ωB97M-V/SMD//B3LYP-D4 gives the third transition state in the aqueous cleavage of the Si-N bond of Si(NHSiH3)3-NH2 (a cluster model of silicon nitride) by HF with H3PO4 (3 further explicit waters, etchant at 1 mol/L, its parts already together, associative path; at this point: Si-F forms and 2 H transfers) a WBI of the Si–N bond to the leaving group of 0.45, a charge of the central Si in Knizia's intrinsic atomic orbital scheme of 1.73 e, a net atomic charge of the leaving N from IAO population analysis of -0.74 e and a Wiberg bond index (WBI) for the incipient Si–F bond of 0.09.
ωB97M-V/SMD//B3LYP-D4 gives the transition state in the aqueous cleavage of the Si-N bond of Si(OH)3-NHBH2 (a cluster model of SiBN) by H3PO4 (3 further explicit waters, etchant at 1 mol/L, direct path with no adduct; at this point: Si-O forms and Si-N breaks) a WBI of the Si–N bond to the leaving group of 0.46, a charge of the central Si in Knizia's intrinsic atomic orbital scheme of 1.89 e, a net atomic charge of the leaving N from IAO population analysis of -0.85 e and a Wiberg bond index (WBI) for the incipient Si–O bond of 0.18.
ωB97M-V/SMD//B3LYP-D4 gives the first transition state in the aqueous cleavage of the Si-N bond of Si(NH2)3-N(CH3)SiH3 (a cluster model of SiCN) by HF with H3O⁺ (3 further explicit waters, etchant at 1 mol/L, its parts already together, associative path; at this point: Si-F forms) a WBI of the Si–N bond to the leaving group of 0.79, a charge of the central Si in Knizia's intrinsic atomic orbital scheme of 1.76 e, a net atomic charge of the leaving N from IAO population analysis of -1.03 e and a Wiberg bond index (WBI) for the incipient Si–F bond of 0.16.
ωB97M-V/SMD//B3LYP-D4 gives intermediate 2 of Si(NHSiH<sub>3</sub>)<sub>2</sub>(OH)-NHSiH<sub>3</sub> + H2O (Si–N scission, H<sub>3</sub>PO<sub>4</sub>-assisted, aqueous, silicon nitride cluster model) (3 further explicit waters, etchant at 1 mol/L, associative path; at this point: adduct) a WBI of the Si–N bond to the leaving group of 0.55, a charge of the central Si in Knizia's intrinsic atomic orbital scheme of 1.75 e and a net atomic charge of the leaving N from IAO population analysis of -0.96 e.
ωB97M-V/SMD//B3LYP-D4 predicts that the third intermediate in the aqueous cleavage of the Si-N bond of Si(NH2)3-NHSi(OH)3 (a cluster model of silicon nitride) by F⁻ (3 further explicit waters, etchant at 1 mol/L, associative path; at this point: adduct) has a WBI of the Si–N bond to the leaving group of 0.55, a charge of the central Si in Knizia's intrinsic atomic orbital scheme of 1.78 e, a net atomic charge of the leaving N from IAO population analysis of -0.98 e and a Si–F Wiberg index for the newly created bond of 0.49.
ωB97M-V/SMD//B3LYP-D4 gives the sixth intermediate in the aqueous cleavage of the Si-N bond of Si(NH2)3-NHSiH3 (a cluster model of silicon nitride) by water (helped by H2SO4) (3 further explicit waters, etchant at 1 mol/L, its parts already together, associative path; at this point: adduct) a WBI of the Si–N bond to the leaving group of 0.48, a charge of the central Si in Knizia's intrinsic atomic orbital scheme of 1.74 e and a net atomic charge of the leaving N from IAO population analysis of -0.95 e.
ωB97M-V/SMD//B3LYP-D4 predicts that the fifth transition state in the aqueous cleavage of the Si-N bond of SiH(NH2)2-NHSiH3 (a cluster model of hydrogen-rich nitride or polysilazane) by HF (3 further explicit waters, etchant at 1 mol/L, associative path; at this point: Si-N breaks and H transfer) has a WBI of the Si–N bond to the leaving group of 0.16, a charge of the central Si in Knizia's intrinsic atomic orbital scheme of 1.61 e and a net atomic charge of the leaving N from IAO population analysis of -1.00 e.
ωB97M-V/SMD//B3LYP-D4 gives the first transition state in the aqueous cleavage of the Si-N bond of SiH(NH2)2-NHSiH3 (a cluster model of hydrogen-rich nitride or polysilazane) by water (helped by H3PO4) (3 further explicit waters, etchant at 1 mol/L, associative path; at this point: Si-O forms) a WBI of the Si–N bond to the leaving group of 0.82, a charge of the central Si in Knizia's intrinsic atomic orbital scheme of 1.49 e, a net atomic charge of the leaving N from IAO population analysis of -1.18 e and a Wiberg bond index (WBI) for the incipient Si–O bond of 0.16.
ωB97M-V/SMD//B3LYP-D4 predicts that the second transition state in the aqueous cleavage of the Si-N bond of Si(NH2)2F-NH2 (a cluster model of silicon nitride) by F⁻ (3 further explicit waters, etchant at 1 mol/L, associative path; at this point: 2 H transfers) has a WBI of the Si–N bond to the leaving group of 0.80, a charge of the central Si in Knizia's intrinsic atomic orbital scheme of 1.80 e and a net atomic charge of the leaving N from IAO population analysis of -1.05 e.
ωB97M-V/SMD//B3LYP-D4 gives the sixth transition state in the aqueous cleavage of the Si-N bond of Si(NH2)2F-NHSiH3 (a cluster model of silicon nitride) by water (helped by H2PO4⁻) (3 further explicit waters, etchant at 1 mol/L, associative path; at this point: H transfer) a WBI of the Si–N bond to the leaving group of 0.67, a charge of the central Si in Knizia's intrinsic atomic orbital scheme of 1.79 e and a net atomic charge of the leaving N from IAO population analysis of -1.19 e.
ωB97M-V/SMD//B3LYP-D4 predicts that the fourth transition state in the aqueous cleavage of the Si-N bond of Si(NH2)3-NHSiH3 (a cluster model of silicon nitride) by two HF (3 further explicit waters, etchant at 1 mol/L, its parts already together, associative path; at this point: H transfer) has a WBI of the Si–N bond to the leaving group of 0.51, a charge of the central Si in Knizia's intrinsic atomic orbital scheme of 1.81 e and a net atomic charge of the leaving N from IAO population analysis of -1.02 e.
ωB97M-V/SMD//B3LYP-D4 predicts that the fifth transition state in the aqueous cleavage of the Si-N bond of Si(NH2)F2-NH2 (a cluster model of silicon nitride) by HF with H3O⁺ (3 further explicit waters, etchant at 1 mol/L, its parts already together, associative path; at this point: Si-N breaks) has a WBI of the Si–N bond to the leaving group of 0.06, a charge of the central Si in Knizia's intrinsic atomic orbital scheme of 2.01 e and a net atomic charge of the leaving N from IAO population analysis of -0.86 e.
ωB97M-V/SMD//B3LYP-D4 predicts that the first transition state in the aqueous cleavage of the Si-N bond of Si(NH2)F2-NH2 (a cluster model of silicon nitride) by F⁻ (3 further explicit waters, etchant at 1 mol/L, associative path; at this point: Si-O forms) has a WBI of the Si–N bond to the leaving group of 0.87, a charge of the central Si in Knizia's intrinsic atomic orbital scheme of 1.95 e, a net atomic charge of the leaving N from IAO population analysis of -1.08 e and a Wiberg bond index (WBI) for the incipient Si–O bond of 0.06.
ωB97M-V/SMD//B3LYP-D4 predicts that the second transition state in the aqueous cleavage of the Si-N bond of Si(NHSiH3)(OSiH3)(OH)-NHSiH3 (a cluster model of silicon oxynitride) by F⁻ (3 further explicit waters, etchant at 1 mol/L, associative path; at this point: H transfer) has a WBI of the Si–N bond to the leaving group of 0.49, a charge of the central Si in Knizia's intrinsic atomic orbital scheme of 1.82 e and a net atomic charge of the leaving N from IAO population analysis of -1.05 e.
ωB97M-V/SMD//B3LYP-D4 predicts that the third TS of aqueous Si–N bond scission by H<sub>3</sub>PO<sub>4</sub> in Si(NH<sub>2</sub>)<sub>2</sub>F-NHSiH<sub>3</sub> (a molecular model of silicon nitride) (1 further explicit water, etchant at 1 mol/L, associative path; at this point: Si-O forms) has a WBI of the Si–N bond to the leaving group of 0.81, a charge of the central Si in Knizia's intrinsic atomic orbital scheme of 1.86 e, a net atomic charge of the leaving N from IAO population analysis of -1.19 e and a Wiberg bond index (WBI) for the incipient Si–O bond of 0.04.
ωB97M-V/SMD//B3LYP-D4 gives the fifth intermediate in the aqueous cleavage of the Si-N bond of Si(NH2)3-N(SiH3)2 (a cluster model of silicon nitride) by water (helped by NH4⁺) (3 further explicit waters, etchant at 1 mol/L, associative path; at this point: adduct) a WBI of the Si–N bond to the leaving group of 0.47, a charge of the central Si in Knizia's intrinsic atomic orbital scheme of 1.72 e and a net atomic charge of the leaving N from IAO population analysis of -1.12 e.
ωB97M-V/SMD//B3LYP-D4 predicts that the second transition state of H<sub>3</sub>PO<sub>4</sub>-aided water attack on the silicon nitride model cluster Si(OH)<sub>3</sub>-NHSiH<sub>3</sub> in aqueous solution (Si–N cleavage pathway) (3 further explicit waters, etchant at 1 mol/L, associative path; at this point: H transfer) has a WBI of the Si–N bond to the leaving group of 0.40, a charge of the central Si in Knizia's intrinsic atomic orbital scheme of 1.85 e and a net atomic charge of the leaving N from IAO population analysis of -0.94 e.
ωB97M-V/SMD//B3LYP-D4 gives the intermediate in the aqueous cleavage of the Si-N bond of Si(NH2)2-NH in the ring Si(NH2)2NH(SiH2NH) (a cluster model of silicon nitride) by OH⁻ (3 further explicit waters, etchant at 1 mol/L, associative path; at this point: adduct) a WBI of the Si–N bond to the leaving group of 0.70, a charge of the central Si in Knizia's intrinsic atomic orbital scheme of 1.70 e, a net atomic charge of the leaving N from IAO population analysis of -1.19 e and a Si–O Wiberg index for the newly created bond of 0.55.
ωB97M-V/SMD//B3LYP-D4 predicts that the second transition state in the aqueous cleavage of the Si-N bond of Si(NH2)-NH at a corner of the cage Si4(NH)6, whose other corners bear H (a cluster model of silicon nitride) by HF2⁻ (3 further explicit waters, etchant at 1 mol/L, associative path; at this point: Si-N breaks) has a WBI of the Si–N bond to the leaving group of 0.19, a charge of the central Si in Knizia's intrinsic atomic orbital scheme of 1.80 e and a net atomic charge of the leaving N from IAO population analysis of -0.99 e.
ωB97M-V/SMD//B3LYP-D4 gives the intermediate for Si-N bond breaking in wet etching of SiCN by aqueous OH⁻ (cluster model Si(CH<sub>3</sub>)<sub>3</sub>-NHSiH<sub>3</sub>) (3 further explicit waters, etchant at 1 mol/L, associative path; at this point: adduct) a WBI of the Si–N bond to the leaving group of 0.54, a charge of the central Si in Knizia's intrinsic atomic orbital scheme of 1.46 e, a net atomic charge of the leaving N from IAO population analysis of -1.15 e and a Si–O Wiberg index for the newly created bond of 0.35.
ωB97M-V/SMD//B3LYP-D4 gives the silicon nitride cluster model Si(NH<sub>2</sub>)<sub>3</sub>-NH<sub>2</sub> at the first transition state of its H<sub>3</sub>PO<sub>4</sub>-facilitated Si–N hydrolysis in water (3 further explicit waters, etchant at 1 mol/L, associative path; at this point: Si-O forms) a WBI of the Si–N bond to the leaving group of 0.60, a charge of the central Si in Knizia's intrinsic atomic orbital scheme of 1.79 e, a net atomic charge of the leaving N from IAO population analysis of -0.80 e and a Wiberg bond index (WBI) for the incipient Si–O bond of 0.07.
ωB97M-V/SMD//B3LYP-D4 predicts that the second transition state in the aqueous cleavage of the Si-N bond of Si(OH)-NH at a corner of the cage Si4(NH)6, whose other corners bear H (a cluster model of silicon nitride) by acid hydrolysis with H3O⁺ (3 further explicit waters, etchant at 1 mol/L, associative path; at this point: Si-N breaks and H transfer) has a WBI of the Si–N bond to the leaving group of 0.25, a charge of the central Si in Knizia's intrinsic atomic orbital scheme of 1.79 e and a net atomic charge of the leaving N from IAO population analysis of -0.98 e.
ωB97M-V/SMD//B3LYP-D4 gives the third intermediate in the aqueous cleavage of the Si-N bond of Si(NH2)3-N(SiH3)2 (a cluster model of silicon nitride) by water (helped by HF) (3 further explicit waters, etchant at 1 mol/L, associative path; at this point: adduct) a WBI of the Si–N bond to the leaving group of 0.65, a charge of the central Si in Knizia's intrinsic atomic orbital scheme of 1.73 e, a net atomic charge of the leaving N from IAO population analysis of -1.35 e and a Si–O Wiberg index for the newly created bond of 0.76.
ωB97M-V/SMD//B3LYP-D4 gives the first intermediate (INT1) in the aqueous reaction of H<sub>3</sub>PO<sub>4</sub> with Si(OH)<sub>2</sub>F-NHSiH<sub>3</sub> (silicon nitride cluster model, Si-N scission) (3 further explicit waters, etchant at 1 mol/L, associative path; at this point: adduct) a WBI of the Si–N bond to the leaving group of 0.73, a charge of the central Si in Knizia's intrinsic atomic orbital scheme of 1.88 e and a net atomic charge of the leaving N from IAO population analysis of -1.18 e.